Relaxed structures from a DFT study of Fe on Ge's site at the perfect screw dislocation in Ge (Fd-3m)

They can include metastable forms and reference structures, such as a clean host or a free molecule. Learned potentials proposed many of the starting structures, and made any amorphous part.

The defect in the dipole's cell (FeGe575, charge +2, net moment 2 μB), relaxed in r2SCAN:
576
Lattice="21.2816 -19.7002 2.0054 20.7081 19.7002 -2.014 0 0 16.0607" pbc="T T T"
Ge 30.176 10.249 -1.001
Ge 27.845 9.467 -0.777
Ge 13.864 6.905 -0.666
Ge 13.869 9.366 -0.735
Ge 25.531 6.186 -0.571
Ge 16.186 10.205 -0.591
Ge 23.176 10.281 -0.575
Ge 16.183 12.667 -0.554
Ge 25.487 13.588 -0.611
Ge 18.554 6.138 -0.497
Ge 20.869 6.978 -0.488
Ge 20.857 9.442 -0.531
Ge 23.167 12.746 -0.517
Ge 18.497 13.507 -0.476
Ge 18.587 3.678 -0.349
Ge 18.472 15.967 -0.331
Ge 20.776 16.821 -0.312
Ge 14.187 -0.472 0.048
Ge 16.446 0.379 -0.036
Ge 40.788 0.403 0.007
Ge 20.703 19.278 -0.046
Ge 33.678 0.351 0.06
Ge 5.832 0.473 0.087
Ge 25.762 -3.662 0.401
Ge 14.113 -2.937 0.377
Ge 30.299 0.415 0.422
Ge 5.712 2.923 0.378
Ge 36.076 3.643 0.43
Ge 28.087 -2.831 0.543
Ge 33.757 2.805 0.598
Ge 8.045 3.676 0.63
Ge 11.833 -3.874 0.672
Ge 8.045 6.157 0.731
Ge 11.826 -6.295 0.753
Ge 30.468 -6.949 0.856
Ge 31.36 6.965 0.883
Ge 10.36 9.428 1
Ge 31.359 9.429 0.957
Ge 9.472 -6.988 1.087
Ge 10.36 6.959 1.085
Ge 32.772 -6.112 1.193
Ge 29.017 6.233 1.192
Ge 12.692 10.212 1.218
Ge 32.748 -3.603 1.252
Ge 29.019 3.794 1.259
Ge 26.679 10.284 1.278
Ge 26.675 12.755 1.345
Ge 7.062 -2.774 1.439
Ge 12.749 2.8 1.4
Ge 15.049 6.106 1.388
Ge 24.362 7.004 1.446
Ge 17.36 9.401 1.433
Ge 24.352 9.468 1.416
Ge 15.008 13.49 1.439
Ge 15.069 3.643 1.544
Ge 22.044 6.167 1.527
Ge 17.369 6.94 1.484
Ge 19.677 10.24 1.476
Ge 19.667 12.702 1.526
Ge 21.98 13.544 1.513
Ge 4.749 -3.642 1.565
Ge 35.092 -2.919 1.589
Ge 26.728 2.904 1.574
Ge 10.751 -0.565 1.68
Ge 19.764 2.858 1.693
Ge 22.073 3.703 1.667
Ge 21.948 16.004 1.667
Ge 35.007 -0.464 1.937
Ge 26.706 0.441 1.889
Ge 17.543 -0.45 2.031
Ge 24.428 -0.401 1.973
Ge 2.279 0.438 1.991
Ge 12.969 0.372 1.964
Ge 19.848 0.401 1.975
Ge 37.321 0.388 2.019
Ge 6.969 -0.339 2.117
Ge 20.033 -16.84 2.29
Ge 22.339 -15.986 2.304
Ge 22.247 -3.693 2.299
Ge 17.597 -2.91 2.279
Ge 24.556 -2.847 2.342
Ge 22.321 -13.524 2.444
Ge 19.963 -6.995 2.445
Ge 15.287 -3.752 2.386
Ge 37.263 2.836 2.382
Ge 4.54 3.741 2.39
Ge 17.66 -12.76 2.491
Ge 24.636 -12.683 2.515
Ge 17.653 -10.296 2.54
Ge 24.638 -10.22 2.549
Ge 19.972 -9.458 2.493
Ge 15.302 -6.212 2.531
Ge 22.278 -6.154 2.452
Ge 15.339 -13.59 2.59
Ge 26.964 -6.917 2.618
Ge 10.622 -2.891 2.619
Ge 12.987 -9.498 2.745
Ge 26.955 -9.376 2.686
Ge 12.988 -7.045 2.748
Ge 29.324 -3.647 2.68
Ge 32.553 3.675 2.699
Ge 29.301 -6.12 2.809
Ge 9.197 3.011 2.764
Ge 32.548 6.136 2.829
Ge 30.124 0.608 3.015
Ge 30.177 10.264 3.02
Ge 9.098 0.601 3.051
Ge 33.973 -7.025 3.206
Ge 8.298 -6.13 3.164
Ge 30.203 3.02 3.227
Ge 11.546 6.118 3.163
Ge 8.311 -3.654 3.286
Ge 31.638 -2.874 3.334
Ge 11.55 3.646 3.312
Ge 27.856 6.998 3.264
Ge 13.861 9.403 3.279
Ge 27.85 9.465 3.259
Ge 25.531 6.193 3.449
Ge 13.87 6.936 3.35
Ge 16.187 10.215 3.423
Ge 23.171 10.274 3.438
Ge 25.481 13.576 3.392
Ge 18.545 6.131 3.515
Ge 20.863 6.972 3.523
Ge 20.853 9.436 3.482
Ge 16.178 12.676 3.46
Ge 23.163 12.737 3.495
Ge 18.493 13.514 3.54
Ge 36.275 -3.749 3.59
Ge 3.542 -2.837 3.631
Ge 16.261 2.82 3.611
Ge 25.554 3.732 3.576
Ge 38.584 -2.91 3.698
Ge 23.246 2.89 3.694
Ge 18.575 3.668 3.661
Ge 18.468 15.976 3.689
Ge 20.773 16.825 3.709
Ge 27.983 -0.343 3.883
Ge 38.54 -0.452 3.968
Ge 3.373 -0.393 3.991
Ge 21.023 -0.419 4.006
Ge 16.309 0.371 3.986
Ge 23.313 0.434 3.968
Ge 40.836 0.402 4.007
Ge 20.695 19.28 4.006
Ge 13.988 -0.487 4.098
Ge 33.985 0.382 4.06
Ge 5.631 0.46 4.066
Ge 23.517 -16.807 4.286
Ge 18.866 -16.023 4.335
Ge 18.769 -3.726 4.303
Ge 21.077 -2.876 4.276
Ge 31.777 -0.572 4.343
Ge 18.795 -6.187 4.446
Ge 25.755 -3.639 4.416
Ge 14.111 -2.937 4.391
Ge 5.709 2.923 4.394
Ge 18.839 -13.561 4.478
Ge 25.808 -13.5 4.525
Ge 21.154 -12.718 4.462
Ge 21.147 -10.255 4.504
Ge 23.465 -9.414 4.541
Ge 16.48 -7.022 4.526
Ge 23.461 -6.949 4.485
Ge 28.072 -2.782 4.532
Ge 36.07 3.65 4.451
Ge 14.171 -12.776 4.645
Ge 16.485 -9.484 4.564
Ge 25.78 -6.107 4.58
Ge 11.777 -3.686 4.649
Ge 33.751 2.81 4.603
Ge 28.128 -12.684 4.696
Ge 14.169 -10.32 4.706
Ge 28.131 -10.226 4.708
Ge 7.987 3.862 4.685
Ge 11.781 -6.167 4.755
Ge 8 6.281 4.763
Ge 30.47 -6.985 4.882
Ge 31.357 6.965 4.898
Ge 30.46 -9.445 4.96
Ge 10.364 9.427 5.019
Ge 31.357 9.428 4.971
Ge 9.465 -6.968 5.113
Ge 10.354 6.968 5.096
Ge 32.823 -6.294 5.213
Ge 29.039 6.164 5.242
Ge 32.835 -3.875 5.281
Ge 29.04 3.692 5.342
Ge 12.694 10.203 5.267
Ge 26.663 10.305 5.289
Ge 7.069 -2.815 5.422
Ge 12.76 2.763 5.448
Ge 15.045 6.097 5.401
Ge 17.359 9.401 5.448
Ge 24.346 9.468 5.431
Ge 26.658 12.764 5.362
Ge 22.037 6.17 5.539
Ge 17.367 6.935 5.5
Ge 24.353 7.005 5.462
Ge 19.679 10.24 5.491
Ge 19.668 12.705 5.54
Ge 15.013 13.483 5.465
Ge 21.985 13.547 5.528
Ge 4.752 -3.662 5.567
Ge 35.11 -2.938 5.605
Ge 26.714 2.92 5.597
Ge 15.077 3.626 5.564
Ge 9.062 0.553 5.695
Ge 19.756 2.859 5.702
Ge 22.064 3.708 5.677
Ge 21.954 16.011 5.682
Ge 26.822 0.468 5.89
Ge 17.542 -0.453 5.994
Ge 35.189 -0.476 5.969
Ge 6.845 -0.387 5.984
Ge 24.509 -0.388 5.995
Ge 19.829 0.401 5.959
Ge 37.444 0.375 6.036
Ge 12.85 0.328 6.128
Ge 2.284 0.435 6.064
Ge 20.048 -16.842 6.303
Ge 22.352 -15.994 6.317
Ge 22.253 -3.685 6.319
Ge 17.589 -2.91 6.285
Ge 15.283 -3.755 6.404
Ge 24.564 -2.837 6.367
Ge 37.279 2.821 6.384
Ge 4.539 3.74 6.405
Ge 22.33 -13.532 6.458
Ge 17.663 -12.753 6.51
Ge 24.643 -12.691 6.53
Ge 19.974 -9.452 6.512
Ge 19.966 -6.989 6.465
Ge 15.303 -6.215 6.538
Ge 22.281 -6.148 6.47
Ge 15.345 -13.589 6.616
Ge 17.656 -10.29 6.559
Ge 24.636 -10.23 6.563
Ge 26.954 -6.95 6.625
Ge 9.196 2.878 6.632
Ge 12.981 -9.491 6.732
Ge 26.96 -9.416 6.693
Ge 12.979 -7.03 6.713
Ge 29.272 -3.668 6.664
Ge 32.511 3.642 6.727
Ge 29.277 -6.137 6.815
Ge 10.625 -3.019 6.781
Ge 32.526 6.116 6.842
Ge 31.723 -0.627 6.954
Ge 30.174 10.257 7.034
Ge 10.72 -0.609 7.064
Ge 8.278 -6.126 7.19
Ge 31.624 -3.038 7.205
Ge 11.526 6.11 7.172
Ge 27.836 7.034 7.25
Ge 33.98 -7.045 7.281
Ge 8.272 -3.656 7.335
Ge 11.508 3.637 7.296
Ge 13.867 9.366 7.299
Ge 27.839 9.484 7.256
Ge 30.194 2.883 7.358
Ge 13.863 6.906 7.366
Ge 16.185 10.205 7.441
Ge 25.488 13.584 7.42
Ge 18.555 6.139 7.533
Ge 25.524 6.195 7.461
Ge 20.871 6.977 7.543
Ge 20.858 9.441 7.5
Ge 23.177 10.28 7.456
Ge 16.18 12.668 7.48
Ge 23.167 12.745 7.513
Ge 36.279 -3.76 7.608
Ge 3.559 -2.842 7.64
Ge 16.282 2.829 7.637
Ge 25.539 3.736 7.601
Ge 18.494 13.508 7.558
Ge 38.58 -2.911 7.724
Ge 23.23 2.894 7.704
Ge 18.59 3.677 7.682
Ge 18.466 15.969 7.707
Ge 20.77 16.821 7.725
Ge 33.842 0.313 7.91
Ge 23.278 0.434 7.949
Ge 38.531 -0.459 8.033
Ge 3.505 -0.393 8.023
Ge 20.98 -0.419 8.004
Ge 27.841 -0.395 8.011
Ge 16.453 0.381 7.994
Ge 40.807 0.402 8.048
Ge 20.686 19.276 8.009
Ge 14.191 -0.47 8.078
Ge 5.826 0.471 8.123
Ge 23.515 -16.806 8.314
Ge 18.872 -16.022 8.344
Ge 18.759 -3.722 8.315
Ge 21.065 -2.876 8.288
Ge 30.05 0.558 8.27
Ge 25.751 -3.664 8.432
Ge 14.115 -2.935 8.408
Ge 5.71 2.921 8.411
Ge 36.068 3.621 8.447
Ge 18.844 -13.562 8.49
Ge 21.156 -12.72 8.473
Ge 21.148 -10.259 8.517
Ge 16.469 -7.026 8.543
Ge 23.456 -6.959 8.501
Ge 18.785 -6.186 8.461
Ge 25.81 -13.501 8.551
Ge 16.476 -9.488 8.581
Ge 23.463 -9.42 8.555
Ge 25.774 -6.127 8.591
Ge 28.068 -2.823 8.572
Ge 33.755 2.752 8.574
Ge 14.151 -12.773 8.659
Ge 14.149 -10.304 8.719
Ge 11.834 -3.871 8.703
Ge 8.043 3.673 8.662
Ge 28.122 -12.665 8.762
Ge 28.126 -10.212 8.753
Ge 11.827 -6.291 8.785
Ge 8.043 6.153 8.763
Ge 30.462 -6.977 8.892
Ge 31.355 6.969 8.918
Ge 30.462 -9.441 8.976
Ge 10.357 9.421 9.035
Ge 31.36 9.431 8.989
Ge 9.472 -6.983 9.12
Ge 10.358 6.954 9.118
Ge 32.783 -6.193 9.237
Ge 29.001 6.273 9.24
Ge 32.781 -3.729 9.314
Ge 28.995 3.852 9.315
Ge 12.691 10.199 9.264
Ge 26.679 10.285 9.317
Ge 12.75 2.802 9.431
Ge 15.049 6.108 9.421
Ge 24.352 9.47 9.449
Ge 26.675 12.756 9.38
Ge 7.062 -2.775 9.471
Ge 17.37 6.939 9.515
Ge 24.362 7.006 9.483
Ge 17.36 9.401 9.465
Ge 19.678 10.239 9.507
Ge 15.003 13.484 9.476
Ge 21.98 13.543 9.545
Ge 4.749 -3.644 9.596
Ge 35.098 -2.941 9.613
Ge 26.714 2.917 9.606
Ge 15.07 3.645 9.576
Ge 22.045 6.167 9.561
Ge 19.666 12.701 9.558
Ge 10.753 -0.564 9.71
Ge 19.766 2.859 9.727
Ge 22.075 3.703 9.704
Ge 21.947 16.003 9.699
Ge 34.975 -0.493 9.938
Ge 26.63 0.453 9.93
Ge 24.375 -0.396 10.013
Ge 2.267 0.435 10.037
Ge 12.971 0.374 9.995
Ge 19.851 0.402 10.014
Ge 37.288 0.366 10.037
Ge 17.546 -0.449 10.066
Ge 6.97 -0.339 10.15
Ge 20.038 -16.841 10.323
Ge 22.342 -15.987 10.337
Ge 22.239 -3.696 10.33
Ge 17.598 -2.91 10.312
Ge 15.288 -3.751 10.418
Ge 24.543 -2.844 10.37
Ge 37.251 2.817 10.405
Ge 4.537 3.739 10.424
Ge 22.322 -13.526 10.475
Ge 17.656 -12.767 10.52
Ge 24.635 -12.686 10.546
Ge 19.968 -9.461 10.524
Ge 19.959 -6.998 10.476
Ge 22.273 -6.156 10.482
Ge 15.336 -13.609 10.615
Ge 17.651 -10.302 10.571
Ge 24.635 -10.225 10.579
Ge 26.955 -6.927 10.645
Ge 15.303 -6.211 10.562
Ge 10.624 -2.889 10.65
Ge 26.95 -9.383 10.715
Ge 29.304 -3.665 10.698
Ge 32.55 3.632 10.705
Ge 12.987 -9.496 10.776
Ge 12.989 -7.044 10.779
Ge 29.288 -6.133 10.834
Ge 9.198 3.011 10.795
Ge 32.548 6.102 10.844
Ge 30.116 0.564 10.87
Ge 9.1 0.601 11.081
Ge 30.178 10.263 11.053
Ge 8.299 -6.128 11.197
Ge 30.203 2.969 11.223
Ge 11.547 6.117 11.196
Ge 33.971 -7.045 11.263
Ge 8.313 -3.653 11.318
Ge 31.623 -2.931 11.309
Ge 11.55 3.646 11.344
Ge 27.858 7.003 11.318
Ge 13.861 9.401 11.32
Ge 27.85 9.469 11.304
Ge 13.87 6.934 11.387
Ge 25.482 13.575 11.425
Ge 18.546 6.13 11.547
Ge 25.532 6.194 11.487
Ge 20.854 9.435 11.513
Ge 16.187 10.214 11.456
Ge 23.172 10.273 11.471
Ge 16.177 12.674 11.494
Ge 23.164 12.736 11.526
Ge 36.261 -3.757 11.627
Ge 16.263 2.819 11.643
Ge 25.56 3.733 11.619
Ge 20.863 6.972 11.556
Ge 18.491 13.514 11.572
Ge 38.566 -2.912 11.737
Ge 3.542 -2.84 11.663
Ge 23.251 2.891 11.733
Ge 18.576 3.667 11.694
Ge 18.462 15.976 11.721
Ge 20.768 16.824 11.74
Ge 27.989 -0.336 11.86
Ge 38.458 -0.458 12.028
Ge 3.375 -0.395 12.026
Ge 33.87 0.328 12.048
Ge 16.31 0.371 12.02
Ge 23.314 0.435 12.026
Ge 20.683 19.279 12.034
Ge 13.989 -0.487 12.13
Ge 21.024 -0.418 12.054
Ge 40.78 0.395 12.059
Ge 5.632 0.46 12.1
Ge 23.514 -16.809 12.321
Ge 18.77 -3.727 12.335
Ge 21.077 -2.877 12.31
Ge 31.655 -0.662 12.274
Ge 18.854 -16.032 12.362
Ge 25.752 -3.637 12.435
Ge 14.112 -2.936 12.422
Ge 5.709 2.924 12.427
Ge 18.833 -13.569 12.507
Ge 21.149 -12.722 12.492
Ge 21.145 -10.258 12.534
Ge 23.459 -6.95 12.515
Ge 18.794 -6.189 12.477
Ge 28.063 -2.771 12.547
Ge 36.051 3.632 12.472
Ge 25.806 -13.502 12.557
Ge 16.481 -9.49 12.594
Ge 23.463 -9.416 12.571
Ge 16.479 -7.027 12.557
Ge 25.778 -6.105 12.607
Ge 33.738 2.77 12.62
Ge 14.166 -12.789 12.668
Ge 28.126 -12.686 12.728
Ge 14.166 -10.332 12.734
Ge 28.127 -10.228 12.739
Ge 11.777 -3.686 12.68
Ge 7.988 3.863 12.717
Ge 11.782 -6.166 12.786
Ge 8 6.283 12.794
Ge 30.46 -6.987 12.912
Ge 31.366 6.944 12.92
Ge 30.455 -9.447 12.991
Ge 31.359 9.413 12.997
Ge 9.466 -6.969 13.145
Ge 10.355 6.971 13.127
Ge 10.363 9.433 13.05
Ge 32.803 -6.282 13.257
Ge 32.784 -3.854 13.318
Ge 29.061 6.119 13.274
Ge 12.69 10.216 13.304
Ge 26.663 10.306 13.327
Ge 29.083 3.626 13.372
Ge 15.047 6.092 13.433
Ge 26.659 12.765 13.397
Ge 7.072 -2.815 13.452
Ge 12.76 2.762 13.479
Ge 17.367 6.934 13.531
Ge 24.353 7.004 13.497
Ge 17.36 9.399 13.478
Ge 24.346 9.467 13.464
Ge 19.679 10.239 13.52
Ge 15.01 13.487 13.497
Ge 4.754 -3.663 13.598
Ge 35.072 -2.956 13.638
Ge 26.739 2.906 13.63
Ge 15.076 3.623 13.596
Ge 22.037 6.169 13.573
Ge 19.671 12.703 13.568
Ge 21.987 13.547 13.557
Ge 9.066 0.553 13.723
Ge 19.758 2.859 13.736
Ge 22.066 3.707 13.712
Ge 21.958 16.01 13.708
Ge 26.905 0.458 13.929
Ge 17.541 -0.455 14.03
Ge 34.984 -0.508 14.041
Ge 6.851 -0.387 14.014
Ge 24.564 -0.386 14.038
Ge 19.827 0.401 14
Ge 2.277 0.436 14.093
Ge 37.299 0.359 14.107
Ge 12.849 0.326 14.158
Ge 20.032 -16.847 14.336
Ge 22.341 -15.997 14.349
Ge 17.589 -2.911 14.317
Ge 15.283 -3.758 14.436
Ge 22.26 -3.683 14.35
Ge 24.575 -2.837 14.397
Ge 37.244 2.815 14.421
Ge 4.538 3.744 14.435
Ge 22.326 -13.533 14.489
Ge 17.654 -12.761 14.537
Ge 19.971 -9.455 14.541
Ge 19.966 -6.991 14.495
Ge 22.283 -6.147 14.5
Ge 15.336 -13.604 14.64
Ge 24.642 -12.688 14.561
Ge 17.653 -10.297 14.588
Ge 24.639 -10.224 14.593
Ge 15.302 -6.218 14.568
Ge 26.967 -9.403 14.723
Ge 12.979 -7.036 14.743
Ge 26.964 -6.93 14.653
Ge 29.291 -3.618 14.669
Ge 9.197 2.878 14.662
Ge 12.981 -9.498 14.759
Ge 29.292 -6.103 14.842
Ge 10.624 -3.019 14.811
Fe 31.812 -0.411 14.796
Ge 32.541 3.635 14.757
Ge 32.536 6.11 14.871
Ge 10.72 -0.61 15.095
Ge 8.278 -6.127 15.221
Ge 31.602 -2.783 15.173
Ge 11.526 6.111 15.202
Ge 33.969 -7.023 15.318
Ge 11.509 3.637 15.326
Ge 27.848 7.01 15.271
Ge 8.273 -3.657 15.365
Ge 30.27 2.768 15.377
Ge 36.264 -3.755 15.64
Ge 25.553 3.725 15.628
Ge 3.562 -2.841 15.668
Ge 16.28 2.826 15.667
Ge 23.241 2.89 15.735
Ge 38.57 -2.914 15.755
Ge 3.513 -0.391 16.044
Ge 20.999 -0.419 16.035
Ge 23.307 0.43 15.98
Ge 38.499 -0.459 16.052
Ge 27.999 -0.398 16.055
Ge 23.512 -16.804 16.343
Ge 18.763 -3.722 16.346
Ge 21.071 -2.875 16.319
Ge 18.851 -16.035 16.375
Ge 18.832 -13.57 16.52
Ge 21.149 -12.726 16.502
Ge 21.145 -10.262 16.547
Ge 23.459 -6.957 16.53
Ge 18.786 -6.185 16.491
Ge 25.811 -13.495 16.58
Ge 16.476 -9.488 16.61
Ge 23.463 -9.42 16.585
Ge 16.47 -7.025 16.573
Ge 25.781 -6.124 16.622
Ge 14.155 -12.774 16.686
Ge 14.15 -10.305 16.747
Ge 28.125 -12.656 16.792
Ge 28.131 -10.2 16.783
Ge 30.468 -9.422 17.005
